* TiCrAgS4 [Imma]: DFT (PBEsol) net moment 0.4 μB per atom
* GaGdO3 [R3c]: DFT (LDA) net moment 1.4 μB per atom
* CuSrBaO3(1 0 0) [Pmmn], 7.4 Å film: hybrid DFT (HSE06) (remark: doubtful) net moment 0.1 μB per atom
* C2/c clinoferrosilite (FeSiO3), (0 0 1) facet, 9.9 Å film: PBE0 net moment 0.8 μB per atom
* NiVSi [F-43m]: DFT (PBEsol) net moment 0.3 μB per atom
* K2NiF4-type VSr2O4: AM05 net moment 0.1 μB per atom
* Cu, slab model of the (111) surface, about 10 Å thick, with Ni for the outermost Cu: DFT (r2SCAN) (remark: doubtful) net moment 0.3 μB per atom
* Cu2Sb-type MnAlGe [P4/nmm]: DFT (LDA) net moment 0.7 μB per atom [measured: saturation moment per atom 0.567 μB (Cu2Sb type, spontaneous moment)]
* Heusler MnCo2Si: DFT (LDA) net moment 1.2 μB per atom [measured: saturation moment per atom 1.23 μB (L2_1 Heusler)]
* fcc Ni(1 1 1), 8.1 Å film: DFT (PBE) net moment 0.7 μB per atom
* CoFeB2(0 1 0) [Pmc21], 11.8 Å film: DFT (LDA) net moment 0.3 μB per atom
* Ni2PtFe(1 1 0) [Pmmm], 6.2 Å film: vdW-DF-cx net moment 1.2 μB per atom
* CrTiBr6, 2D form: DFT (LDA) net moment 0.5 μB per atom
* V2TiHfO8 [P1]: PBE+rVV10L net moment 0.2 μB per atom
* EuS [Fm-3m]: DFT (PBEsol) net moment 3.5 μB per atom [measured: saturation moment per atom 3.4 μB (extrapolated to 0 K)]
* CoRuSi2(0 0 1) [P21], 4.6 Å film: DFT (PBEsol) net moment 0.0 μB per atom
* MnMo(0 1 0) [Cmmm], 8.5 Å film: WC (remark: doubtful) net moment 0.8 μB per atom
* CrFeTe2 [P-3m1]: DFT (PBEsol) net moment 1.0 μB per atom
* D019 MoCo3 [P63/mmc], (0001) surface, 6.1 Å film: DFT (PBE) net moment 0.5 μB per atom
* CrTiN2(1 1 0) [P4/mmm], 8.4 Å film: DFT (PBE) net moment 0.7 μB per atom
* TiTaO4(0 1 0) [Cmmm], 6.8 Å film: DFT (PBE) net moment 0.2 μB per atom
* Ni2FeMn(1 0 0) [I-4m2], 3.6 Å film: DFT (LDA) net moment 2.2 μB per atom
* NiPdCo, slab model of the (11-20) surface, about 8 Å thick: DFT (LDA) net moment 0.9 μB per atom
* FeCo(1 1 0) [Cmme], 9.1 Å film: WC net moment 2.2 μB per atom